1. NiMn4O8 (space group C2/m): r2SCAN+U effective mass of electrons 2.10 m0
2. CaO7P2V (space group P-1, No. 2): r2SCAN+U effective mass of electrons 0.56 m0
3. AgGe2S14Y6 (space group P1, No. 1): r2SCAN effective mass of electrons 16.00 m0
4. GeLi4Se4 (space group Cmcm, No. 63): r2SCAN effective mass of electrons 0.64 m0
5. CsI6U (space group R-3, No. 148): r2SCAN+U effective mass of electrons 5.90 m0
6. Cl6HoNaRb2 (space group I4/m, No. 87): r2SCAN+rVV10 effective mass of electrons 2.40 m0
7. Bi3InO6 (space group R-3, No. 148): r2SCAN effective mass of electrons 1.20 m0
8. MgGaAlO4 (space group Imma): r2SCAN effective mass of electrons 0.36 m0